Formula, Case, Functional, Remark, Result
amorphous Al2O3 with 7.2 OH/nm², "reaction O-[C8H11O2Si]* + MoO2Cl2 → O-MoO2Cl* + [C8H11O2Si]Cl at a full inhibitor layer of trimethoxy(phenyl)silane (bound by SiPh(OMe)3 + H* → SiC8H11O2* + CH4O; 1.8 per nm²), less one molecule per cell,, 1.11 nm² cell", ωB97M-V//r²SCAN+rVV10, not checked against measurements; one patch of a glass that a learned potential made; the slab has a lower form, "reaction energy with the products still adsorbed, referenced to the separated reactants -0.60 eV"
hydroxylated hexagonal La2O3(0001) slab with a surface OH concentration of 10.0 nm⁻², "reaction O-H* + MoCl5 → O-MoCl4* + HCl at a full inhibitor layer of aniline (bound by aniline + OH* → C6H6N* + H2O; 3.3 per nm²), less one molecule per cell,, 1.20 nm² cell", optB88-vdW//r²SCAN+rVV10, "not checked against measurements; other bonds change too; the slab has a lower form; the surface has many forms, and lower ones may exist", energy of the separated products relative to the separated reactants -1.82 eV
bare Pt(111) surface, "reaction Ru(dmpd)2 → C14H21Ru* + H* (by C-H scission; Ru(dmpd)2 = bis(2,4-dimethylpentadienyl)ruthenium), 1.07 nm² cell", RPBE//r²SCAN+rVV10, not checked against measurements; its electronic state is in doubt, "reaction energy with the products still adsorbed, referenced to the separated reactants 1.36 eV"
bare Ru(0001) surface, "reaction HfCp(NMe2)3 → C11H22HfN3* + H* (by C-H scission; HfCp(NMe2)3 = (cyclopentadienyl)tris(dimethylamido)hafnium) at a full inhibitor layer of benzenethiol (bound by PhSH → C6H5S* + ½ H2; 1.9 per nm²), less one molecule per cell,, 1.57 nm² cell", optB88-vdW//r²SCAN+rVV10, "not checked against measurements; the inhibitors move aside, over an unknown barrier", "reaction energy with the products still adsorbed, referenced to the separated reactants -1.74 eV"
wurtzite CoO(0001) with 5.7 bridging OH per nm² (a model of native cobalt oxide), "reaction O-H* + MoO2Cl2 → O-MoO2Cl* + HCl at a full inhibitor layer of acetylacetone (enol) (bound by Hacac + OH* → C5H7O2* + H2O; 2.8 per nm²), less one molecule per cell,, 1.40 nm² cell", rev-vdW-DF2//r²SCAN+rVV10, not checked against measurements; other bonds change too; this method nearly closes the oxide's gap, "reaction energy with the products still adsorbed, referenced to the separated reactants -2.75 eV; energy of the separated products relative to the separated reactants -2.25 eV"
amorphous SiO2 with 4.1 OH/nm², "reaction O-H* + HfCl4 → O-HfCl3* + HCl at a full inhibitor layer of phenylphosphonic acid (bound by PhPO3H2 + OH* → PC6H6O3* + H2O; 3.4 per nm²), 1.45 nm² cell", HSE06-D3(BJ)//r²SCAN+rVV10, "not checked against measurements; a surface atom is drawn up, over an unknown barrier; one patch of a glass that a learned potential made; the slab has a lower form", energy of the separated products relative to the separated reactants -0.62 eV
"amorphous WO3 with 4.1 OH per nm² (a model of tungsten's native oxide), carrying the product of O-H* + Ru(cymene)(chd) → O-Ru(chd)(cymene·H)*", "reaction Ru(chd)(cymene·H)* + H2 → RuH(chd)* + cymene·H2 (with further changes of bonds), 1.46 nm² cell", rev-vdW-DF2//r²SCAN+rVV10, not checked against measurements; one patch of a glass that a learned potential made; other bonds change too, "reaction energy with the products still adsorbed, referenced to the separated reactants -0.26 eV; energy of the separated products relative to the separated reactants 1.22 eV; by-product desorption energy 1.48 eV"
bare W(110), "reaction MoCl5 → MoCl4* + Cl* at a full inhibitor layer of pinacolborane (bound by HBpin → BC6H12O2* + ½ H2; 2.7 per nm²), 1.48 nm² cell", rev-vdW-DF2//r²SCAN+rVV10, "not checked against measurements; the inhibitors move aside, over an unknown barrier", "reaction energy with the products still adsorbed, referenced to the separated reactants -3.39 eV"
bare Cu(100), "reaction [C6H6N]* + MoCl5 → Cl* + [C6H6N]MoCl4* at a full inhibitor layer of aniline (bound by aniline → C6H6N* + ½ H2; 3.9 per nm²), 1.01 nm² cell", optB88-vdW//r²SCAN+rVV10, not checked against measurements, "reaction energy with the products still adsorbed, referenced to the separated reactants -1.64 eV"
clean TiN (100) facet, "reaction Mo(CO)6 → Mo(CO)5* + CO* at a full inhibitor layer of thiophene (bound by thiophene → C4H3S* + ½ H2; 3.9 per nm²), less one molecule per cell,, 1.78 nm² cell", r²SCAN+rVV10, "not checked against measurements; other bonds change too; the inhibitors move aside, over an unknown barrier", "reaction energy with the products still adsorbed, referenced to the separated reactants -0.99 eV"
amorphous HfO2 with 6.7 OH/nm², "reaction O-H* + HfCpCl3 → O-Hf(C5H5)Cl2* + HCl (HfCpCl3 = trichloro(cyclopentadienyl)hafnium) at a full inhibitor layer of acetic acid (bound by AcOH + OH* → C2H3O2* + H2O; 6.7 per nm²), less one molecule per cell,, 1.19 nm² cell", r²SCAN+rVV10, "not checked against measurements; a surface atom is drawn up, over an unknown barrier; one patch of a glass that a learned potential made", "reaction energy with the products still adsorbed, referenced to the separated reactants 0.72 eV; energy of the separated products relative to the separated reactants 1.09 eV"
bare Co(0001) surface, "reaction RuCpEt(CO)2 → Ru(C5H5)Et(CO)* + CO* (RuCpEt(CO)2 = dicarbonyl(cyclopentadienyl)(ethyl)ruthenium), 0.84 nm² cell", r²SCAN+rVV10, not checked against measurements, "energy change from isolated reactants to adsorbed products, surface annealed -2.75 eV"